DFT results

PBE0-D3(BJ)/SMD//B3LYP-D4 predicts that the aqueous cleavage of the Si-O bond of Si(GeH3)3-OH (a cluster model of SiGe) by OH⁻ (3 further explicit waters, etchant at 1 mol/L, associative path) (remark: this method missed its lab check) has a Gibbs energy of the reactant complex relative to the separated reactants (25 °C) of -18.0 kJ/mol, a Gibbs energy of the first transition state relative to the separated reactants (Si-O forms and H transfer, 25 °C) of 39.1 kJ/mol, a Gibbs energy of the intermediate relative to the separated reactants (adduct, 25 °C) of 11.1 kJ/mol, a Gibbs energy of the second transition state relative to the separated reactants (Si-O breaks and H transfer, 25 °C) of 44.1 kJ/mol and a Gibbs energy of the product complex relative to the separated reactants (25 °C) of -17.6 kJ/mol.

PBE0-D3(BJ)/SMD//B3LYP-D4 gives aqueous Hf–N bond scission via acid hydrolysis with H3O⁺ in a Hf(OH)3-NHHf(OH)3 cluster representing the oxidized surface of hafnium nitride (3 additional explicit water molecules, 1 M etchant, hydrolysis) (remark: this method missed its lab check; the vibrations don't confirm a saddle; the metal has fewer neighbors than in many solids, so may react far more easily than its film; the metal may hold too few waters; ωB97M-V's barriers on metals are below measured ones; forms with a further bridge, which can be much lower, were left out) a Gibbs energy barrier at 25 °C (largest rise from the reactants or any minimum reached first) of 50.1 kJ/mol and a log10 of the Eyring rate per bond in s⁻¹ (25 °C, 1 mol/L of etchant) of 4.0.

r²SCAN ΔSCF on r²SCAN+rVV10 geometries gives a C atom (bonded to O and 3 C) of intact adsorbed tBuOH on OH-terminated m-HfO2(-111) (terminal OH: 2.3 nm⁻², bridging OH: 2.3 nm⁻²) (0.76 nm⁻² coverage) (remark: its lab check passed, but had no case like this) a core-level C 1s binding energy (from the vacuum level of the adsorbate-free surface, calibrated to one measured line) of 291.91 eV.

RPBE on r²SCAN geometries gives a recoiling As atom in InGaAs2 (CuAu-ordered zinc blende structure, bonded to 2 Ga and 2 In, 144-atom cell at 0 K, kicked along [-1 0.89 0.53], 12° from pointing at a bonded neighbour, on a line that passes 0.5 Å from the Ga atom 2.4 Å ahead, one trajectory after a recoil of 10.9 eV) (remark: not checked against measurements) a potential energy over the perfect crystal's (at the trajectory's highest frame) of 7.30 eV.